Relaxed structures from a DFT study of Cu on In's site at the In core of the 90° Shockley partial in InP (F-43m)

They can include metastable forms and reference structures, such as a clean host or a free molecule. Learned potentials proposed many of the starting structures, and made any amorphous part.

The defect in the dipole's cell (CuIn287P288), relaxed in r2SCAN:
576
Lattice="20.4103 -20.5032 0.021 22.9027 20.5032 -0.0398 0 0 16.707" pbc="T T T"
P 11.417 -10.672 0.019
P 21.136 -7.264 0.004
P 28.301 -7.265 0.002
In 8.95 -6.371 0.008
In 23.544 -6.399 0.001
In 30.701 -6.432 0.024
P 30.781 -3.865 0.01
P 37.697 -3.927 -0.003
P 23.691 -3.837 -0.001
In 18.924 -2.986 -0.002
In 8.124 0.453 -0.004
P 36.883 2.936 -0.012
P 22.064 2.989 -0.01
P 15.001 3.109 -0.003
In 17.378 3.906 0.004
In 24.482 3.866 -0.013
P 17.44 6.448 0.009
P 24.596 6.421 -0.007
P 31.882 6.359 0.037
In 34.307 7.249 -0.01
In 12.652 7.261 -0.013
In 19.832 7.287 -0.002
In 27.017 7.268 -0.002
P 12.648 9.8 -0.01
P 19.844 9.838 0.004
P 27.052 9.828 -0.009
In 15.042 10.631 0.036
In 22.24 10.7 -0.011
In 29.472 10.686 0.003
P 29.44 13.248 -0.022
P 22.191 13.258 -0.018
In 17.394 14.028 -0.004
In 24.598 14.116 -0.028
In 31.866 3.78 0.112
P 15.008 13.179 0.09
In 14.536 0.598 0.22
In 33.184 -3.088 0.288
P 33.933 -0.616 0.9
In 12.06 0.604 1.526
P 36.008 -0.628 1.738
P 12.761 -3.732 1.945
In 12.672 -6.312 2.035
P 30.046 -0.497 2.008
In 25.376 0.446 1.991
In 40.878 0.448 2.017
P 11.429 3.048 2.039
In 6.741 3.91 2.034
In 9.054 7.295 2.042
In 23.238 17.518 2.038
P 22.882 20.067 2.001
P 17.636 -17.507 2.079
In 20.052 -16.653 2.077
P 19.917 -14.098 2.085
P 27.075 -14.048 2.067
In 15.033 -13.268 2.093
In 22.325 -13.248 2.08
P 15.036 -10.687 2.091
P 22.286 -10.688 2.085
P 29.445 -10.668 2.082
In 31.856 -9.895 2.093
In 10.214 -9.767 2.112
In 17.464 -9.825 2.093
In 24.684 -9.823 2.086
P 31.844 -7.357 2.095
P 17.514 -7.256 2.099
P 24.718 -7.266 2.087
P 10.23 -7.181 2.097
In 19.942 -6.405 2.093
In 27.117 -6.421 2.085
P 27.224 -3.862 2.078
P 5.229 -3.814 2.095
P 20.093 -3.842 2.099
In 36.517 -3.14 2.1
In 22.518 -2.967 2.082
In 29.621 -3.039 2.095
In 7.653 -2.916 2.124
In 15.282 -2.933 2.065
P 15.901 -0.443 2.128
P 22.931 -0.425 2.058
In 4.787 0.426 2.106
In 18.274 0.427 2.112
P 4.388 2.973 2.063
P 18.506 2.984 2.089
P 25.703 2.993 2.062
In 35.549 3.719 2.076
In 28.159 3.825 2.072
In 20.898 3.857 2.086
In 13.789 3.953 2.062
P 35.509 6.316 2.065
P 21.004 6.413 2.088
P 28.24 6.392 2.08
P 13.842 6.484 2.091
In 30.675 7.239 2.129
In 16.247 7.27 2.099
In 23.404 7.283 2.085
P 16.247 9.814 2.118
P 23.437 9.842 2.081
P 30.704 9.82 2.092
In 18.639 10.667 2.094
In 25.848 10.702 2.079
P 18.59 13.219 2.093
P 25.815 13.262 2.067
In 20.978 14.092 2.073
In 28.231 14.13 2.071
P 20.848 16.648 2.052
In 34.225 -6.538 2.224
P 7.241 -0.376 2.223
P 33.034 2.883 2.249
P 34.168 -3.999 2.41
In 32.351 0.416 2.649
P 12.329 -0.431 3.883
P 39.581 -0.434 4.036
In 28.822 0.428 4.04
In 37.098 0.427 3.985
In 11.633 -2.896 4.095
P 3.538 -0.451 4.145
P 26.434 -0.438 4.133
In 1.137 0.432 4.133
P 14.924 2.973 4.13
P 36.857 2.97 4.144
P 7.868 3.115 4.139
In 39.299 3.838 4.122
In 10.254 3.95 4.129
P 10.252 6.491 4.126
P 24.44 16.649 4.134
In 19.644 17.528 4.127
P 21.227 -17.521 4.173
In 23.627 -16.663 4.176
P 16.279 -14.104 4.176
P 23.504 -14.108 4.175
In 18.703 -13.25 4.173
In 25.895 -13.245 4.174
P 11.42 -10.684 4.191
P 18.677 -10.688 4.176
P 25.849 -10.693 4.176
In 28.244 -9.865 4.173
In 13.834 -9.773 4.172
In 21.092 -9.834 4.175
P 21.137 -7.273 4.177
P 28.245 -7.324 4.177
P 13.861 -7.188 4.157
In 30.658 -6.591 4.189
In 16.31 -6.368 4.185
In 23.542 -6.404 4.174
In 9.03 -6.24 4.188
P 30.64 -4.068 4.167
P 37.708 -3.901 4.201
P 16.429 -3.803 4.198
P 23.681 -3.846 4.17
P 9.062 -3.633 4.189
In 3.943 -2.992 4.174
In 18.896 -2.966 4.184
In 26.087 -2.986 4.164
P 19.35 -0.433 4.244
In 14.72 0.401 4.213
In 21.782 0.438 4.182
P 29.353 2.947 4.183
P 22.083 2.988 4.169
In 17.311 3.834 4.17
In 24.501 3.858 4.156
P 31.878 6.35 4.241
P 17.408 6.392 4.185
P 24.614 6.42 4.165
In 34.31 7.233 4.16
In 12.649 7.294 4.177
In 19.803 7.252 4.175
In 27.033 7.282 4.165
P 12.64 9.833 4.178
P 19.828 9.807 4.178
P 27.079 9.85 4.162
In 15.05 10.617 4.214
In 22.224 10.679 4.17
In 29.502 10.733 4.171
P 22.176 13.236 4.161
P 29.509 13.313 4.153
In 17.397 14.047 4.188
In 24.578 14.095 4.153
In 31.849 3.771 4.332
P 15.028 13.157 4.266
In 8.351 0.598 4.355
In 32.927 -3.125 4.489
P 32.252 -0.634 5.128
In 10.824 0.594 5.649
P 30.172 -0.632 5.949
P 36.13 -0.5 6.131
In 40.823 0.432 6.137
In 29.582 -3.126 6.241
P 4.378 2.978 6.247
P 11.429 3.038 6.179
In 13.815 3.86 6.229
In 28.124 3.855 6.245
P 13.833 6.415 6.244
In 9.056 7.286 6.225
P 25.802 13.241 6.239
In 20.973 14.095 6.246
In 28.217 14.106 6.236
P 20.834 16.653 6.22
In 23.224 17.522 6.219
P 22.85 20.072 6.177
P 17.604 -17.518 6.257
In 20.025 -16.664 6.263
P 19.903 -14.105 6.266
P 27.076 -14.063 6.273
In 22.314 -13.255 6.268
In 15.075 -13.223 6.266
P 15.052 -10.655 6.259
P 22.276 -10.694 6.268
P 29.446 -10.672 6.263
In 31.85 -9.873 6.291
In 10.216 -9.769 6.277
In 17.48 -9.816 6.264
In 24.675 -9.832 6.265
P 17.527 -7.254 6.261
P 24.704 -7.276 6.267
P 31.844 -7.333 6.301
P 10.228 -7.184 6.274
In 27.106 -6.45 6.27
In 19.951 -6.405 6.265
In 12.665 -6.303 6.266
P 27.188 -3.895 6.264
P 5.201 -3.847 6.254
P 20.099 -3.847 6.264
P 12.735 -3.719 6.277
In 22.522 -2.975 6.262
In 36.51 -3.048 6.274
In 7.612 -2.919 6.257
In 15.238 -2.917 6.307
P 6.99 -0.433 6.278
P 22.934 -0.435 6.275
In 4.621 0.418 6.272
In 18.108 0.432 6.32
In 25.344 0.46 6.252
P 18.481 2.976 6.262
P 25.683 3.003 6.257
In 20.886 3.841 6.254
In 35.643 3.842 6.275
In 6.748 3.888 6.261
P 20.997 6.401 6.261
P 28.23 6.414 6.262
P 35.559 6.402 6.25
In 16.227 7.247 6.274
In 23.401 7.268 6.252
In 30.662 7.265 6.305
P 16.241 9.796 6.299
P 23.432 9.827 6.255
P 30.7 9.837 6.267
In 18.634 10.649 6.266
In 25.844 10.683 6.25
P 18.593 13.2 6.266
In 34.236 -6.528 6.369
P 15.647 -0.38 6.439
P 33.221 2.94 6.43
P 34.193 -3.984 6.485
In 33.849 0.465 6.819
P 10.529 -0.444 8.009
In 29.125 0.436 8.193
In 37.367 0.402 8.168
P 13.886 -7.22 8.337
In 26.098 -2.96 8.346
In 11.253 -2.901 8.259
P 39.755 -0.452 8.276
P 26.635 -0.431 8.263
In 1.111 0.425 8.341
In 21.738 0.439 8.345
P 36.881 2.934 8.343
P 7.92 2.982 8.321
P 29.389 2.976 8.311
P 14.995 3.097 8.34
In 10.263 3.909 8.255
In 24.479 3.863 8.344
In 39.298 3.851 8.321
P 24.594 6.418 8.349
P 10.246 6.453 8.303
In 34.308 7.249 8.342
In 12.647 7.254 8.325
P 12.646 9.795 8.341
P 27.051 9.824 8.346
In 22.235 10.693 8.343
P 22.182 13.249 8.336
P 29.438 13.243 8.333
In 17.393 14.027 8.35
In 24.587 14.104 8.329
P 24.452 16.658 8.307
In 19.643 17.494 8.319
P 21.227 -17.523 8.351
In 23.633 -16.668 8.367
P 16.282 -14.093 8.359
P 23.512 -14.106 8.355
In 18.704 -13.241 8.359
In 25.897 -13.215 8.357
P 11.417 -10.672 8.37
P 18.675 -10.679 8.357
P 25.872 -10.661 8.354
In 13.84 -9.794 8.354
In 21.09 -9.827 8.357
In 28.274 -9.825 8.354
P 21.135 -7.264 8.358
P 28.302 -7.268 8.358
In 8.946 -6.363 8.363
In 16.329 -6.396 8.355
In 23.544 -6.399 8.356
In 30.701 -6.433 8.379
P 30.782 -3.866 8.364
P 37.695 -3.928 8.351
P 8.841 -3.813 8.362
P 16.472 -3.84 8.357
P 23.691 -3.836 8.353
In 3.962 -2.98 8.352
In 18.919 -2.988 8.359
P 3.528 -0.445 8.392
P 19.324 -0.449 8.375
In 8.13 0.398 8.389
P 22.06 2.987 8.35
In 17.369 3.897 8.352
P 17.436 6.441 8.361
P 31.883 6.358 8.39
In 19.828 7.281 8.351
In 27.016 7.265 8.353
P 19.839 9.831 8.358
In 15.04 10.628 8.387
In 29.471 10.683 8.357
P 15.006 13.177 8.443
In 31.867 3.78 8.465
In 33.185 -3.088 8.641
In 14.516 0.588 8.567
P 33.935 -0.616 9.253
In 11.984 0.649 9.765
P 36.008 -0.629 10.094
P 12.726 -3.69 10.305
In 25.377 0.446 10.347
P 11.432 3.081 10.339
P 17.632 -17.508 10.438
In 20.048 -16.654 10.443
P 19.916 -14.098 10.443
P 27.084 -14.083 10.427
In 15.032 -13.267 10.448
In 22.325 -13.249 10.444
P 15.035 -10.687 10.445
P 22.286 -10.689 10.441
P 29.448 -10.688 10.437
In 31.855 -9.902 10.444
In 17.464 -9.827 10.448
In 24.683 -9.822 10.441
P 31.844 -7.363 10.448
P 24.719 -7.266 10.441
P 10.229 -7.183 10.445
In 19.942 -6.408 10.448
In 27.118 -6.423 10.441
In 12.66 -6.281 10.392
P 27.226 -3.863 10.431
P 5.218 -3.824 10.447
In 22.518 -2.969 10.437
In 29.622 -3.04 10.448
In 15.257 -2.942 10.424
P 30.049 -0.498 10.36
P 22.933 -0.428 10.418
In 4.826 0.399 10.444
In 40.864 0.447 10.39
P 4.418 2.957 10.413
P 18.485 2.977 10.446
P 25.702 2.992 10.418
In 35.548 3.719 10.43
In 20.883 3.849 10.443
In 28.159 3.824 10.426
In 6.798 3.862 10.438
In 13.79 3.967 10.393
P 35.508 6.316 10.419
P 20.996 6.406 10.442
P 28.24 6.391 10.434
P 13.839 6.493 10.435
In 9.057 7.27 10.396
In 16.245 7.271 10.449
In 23.397 7.277 10.439
P 23.432 9.835 10.435
P 30.705 9.818 10.446
In 18.636 10.665 10.448
In 25.843 10.696 10.432
P 18.587 13.217 10.448
P 25.809 13.254 10.42
In 20.974 14.089 10.428
In 28.225 14.127 10.422
P 20.842 16.644 10.408
In 23.232 17.514 10.398
P 22.86 20.061 10.399
In 10.215 -9.767 10.462
P 17.515 -7.259 10.455
P 20.094 -3.846 10.455
In 36.516 -3.142 10.455
In 7.622 -2.861 10.471
P 15.823 -0.442 10.521
In 18.216 0.424 10.49
In 30.675 7.239 10.483
P 16.245 9.814 10.471
In 34.224 -6.541 10.578
P 7.274 -0.342 10.631
P 33.034 2.883 10.603
P 34.167 -4.002 10.763
In 32.353 0.416 11.002
P 12.064 -0.358 12.247
In 37.093 0.427 12.344
P 39.573 -0.437 12.405
In 28.826 0.428 12.392
In 10.22 3.877 12.428
P 21.247 -17.521 12.526
In 23.659 -16.681 12.523
P 16.278 -14.106 12.53
P 23.513 -14.119 12.528
In 18.701 -13.251 12.529
In 25.902 -13.249 12.52
P 11.419 -10.683 12.543
P 18.677 -10.69 12.53
P 25.852 -10.696 12.527
In 28.248 -9.873 12.525
In 13.831 -9.768 12.523
In 21.092 -9.836 12.529
P 21.139 -7.275 12.53
P 28.247 -7.33 12.53
P 13.857 -7.182 12.503
In 30.659 -6.594 12.542
In 16.309 -6.37 12.54
In 23.543 -6.405 12.527
In 9.021 -6.254 12.534
P 30.641 -4.07 12.521
P 16.425 -3.805 12.55
P 23.684 -3.847 12.523
P 9.032 -3.667 12.522
In 3.949 -2.983 12.525
In 18.892 -2.971 12.537
In 26.089 -2.986 12.517
In 11.556 -2.888 12.454
P 3.584 -0.442 12.514
P 26.44 -0.439 12.484
In 1.179 0.432 12.501
In 21.771 0.435 12.534
P 7.912 2.921 12.493
P 29.354 2.947 12.536
P 14.888 2.979 12.481
P 22.076 2.985 12.523
P 36.854 2.97 12.5
In 17.292 3.826 12.525
In 39.297 3.837 12.479
In 24.496 3.856 12.51
P 10.248 6.434 12.48
P 17.398 6.386 12.538
P 24.61 6.418 12.519
In 19.795 7.247 12.529
In 34.31 7.234 12.514
In 12.633 7.277 12.522
In 27.03 7.279 12.519
P 12.634 9.819 12.531
P 19.826 9.804 12.532
P 27.075 9.847 12.516
In 22.222 10.678 12.524
In 29.497 10.728 12.525
P 22.178 13.235 12.515
P 29.502 13.305 12.504
In 17.393 14.043 12.542
In 24.581 14.097 12.506
P 24.446 16.65 12.488
In 19.642 17.526 12.484
P 37.706 -3.904 12.557
P 19.335 -0.436 12.598
In 14.568 0.418 12.559
Cu 7.756 0.7 12.556
P 31.878 6.35 12.595
In 15.044 10.61 12.566
P 15.025 13.151 12.619
In 31.849 3.772 12.685
In 32.927 -3.126 12.843
P 32.253 -0.635 13.481
P 30.173 -0.632 14.302
In 11.177 0.639 14.368
P 36.125 -0.501 14.487
P 7.285 -0.345 14.467
In 40.837 0.434 14.493
In 6.804 3.882 14.537
P 22.869 20.074 14.532
P 17.612 -17.517 14.609
In 20.036 -16.666 14.61
P 19.907 -14.107 14.619
P 27.086 -14.068 14.615
In 22.318 -13.259 14.613
In 15.074 -13.223 14.618
P 15.052 -10.656 14.607
P 22.277 -10.697 14.619
P 29.451 -10.682 14.614
In 31.852 -9.876 14.644
In 10.216 -9.772 14.631
In 17.48 -9.818 14.616
In 24.674 -9.831 14.613
P 17.529 -7.257 14.612
P 24.705 -7.275 14.619
P 10.226 -7.188 14.624
In 27.106 -6.45 14.62
In 19.953 -6.407 14.617
In 12.662 -6.305 14.612
P 20.102 -3.851 14.612
P 27.189 -3.896 14.617
P 5.232 -3.822 14.602
P 12.728 -3.714 14.607
In 29.582 -3.126 14.593
In 22.525 -2.978 14.613
In 36.509 -3.049 14.628
In 7.642 -2.868 14.589
P 22.941 -0.438 14.617
In 4.834 0.412 14.566
In 25.349 0.46 14.6
P 4.429 2.967 14.589
P 18.469 2.975 14.614
P 25.684 3.003 14.608
P 11.411 3.125 14.563
In 20.879 3.84 14.605
In 35.641 3.843 14.629
In 13.841 3.888 14.597
In 28.125 3.855 14.598
P 13.828 6.434 14.601
P 20.995 6.401 14.614
P 28.23 6.414 14.615
P 35.558 6.403 14.604
In 9.062 7.274 14.569
In 16.23 7.253 14.629
In 23.4 7.27 14.605
P 23.436 9.831 14.608
P 30.699 9.836 14.62
In 18.635 10.651 14.62
In 25.848 10.692 14.603
P 18.596 13.202 14.619
P 25.814 13.253 14.592
In 20.976 14.097 14.599
In 28.231 14.126 14.586
P 20.841 16.656 14.575
In 23.233 17.525 14.572
P 31.844 -7.336 14.654
In 34.236 -6.529 14.722
In 15.233 -2.915 14.655
In 18.074 0.432 14.659
In 30.662 7.265 14.659
P 16.24 9.8 14.653
P 34.192 -3.985 14.839
P 15.593 -0.366 14.759
P 33.219 2.94 14.784
In 33.846 0.465 15.174
P 10.526 -0.488 16.521
In 29.125 0.436 16.546
In 37.367 0.404 16.519
In 11.282 -2.969 16.627
P 39.754 -0.453 16.622
P 26.636 -0.431 16.615
P 21.243 -17.525 16.695
In 23.647 -16.671 16.683
P 16.282 -14.092 16.71
P 23.517 -14.108 16.7
In 18.705 -13.241 16.708
In 25.897 -13.207 16.688
P 18.675 -10.679 16.71
P 25.872 -10.655 16.701
In 13.842 -9.801 16.703
In 21.091 -9.827 16.707
In 28.274 -9.822 16.698
P 13.89 -7.229 16.678
In 16.331 -6.396 16.703
P 8.851 -3.818 16.703
P 16.477 -3.839 16.698
In 3.986 -2.967 16.694
In 26.098 -2.96 16.698
P 3.634 -0.419 16.682
P 19.337 -0.448 16.692
In 1.183 0.427 16.663
In 21.747 0.441 16.681
P 7.915 3.019 16.671
P 29.389 2.976 16.664
In 10.265 3.928 16.692
In 39.3 3.851 16.671
P 10.249 6.467 16.666
P 24.473 16.673 16.659
In 19.645 17.495 16.67
